DFT results

SiO2 (P1), -1% uniaxial strain along [100] by PBEsol (remark: doubtful: it relaxed to a cell whose proportions differ from the given one's by over 8%) → hole effective mass m<sub>h</sub>* harmonically averaged over directions 4.725 m_0, strain energy per atom 0.585 meV/atom, tension-positive uniaxial stress -1.022 GPa
Zn<sub>2</sub>Si<sub>2</sub>P<sub>3</sub>Bi (C2) by PBEsol+D3 → hole effective mass m<sub>h</sub>* harmonically averaged over directions 0.199 m_0